First-principles data

When neutral Va_Y (next to 2 As, 1 Bi and 3 Sb) in Y6As2Sb3Bi (space group P-1) (36-atom supercell) is calculated with DFT-PBEsol, the density of states within about 0.4 eV of the Fermi level is 0.313 states/eV per atom.

When Cl substituting for S (site 2 of 7) in Ta3WS7Se (space group Cm) (1 in 21) is calculated with DFT (r2SCAN), the density of states within about 0.4 eV of the Fermi level is 0.465 states/eV per atom.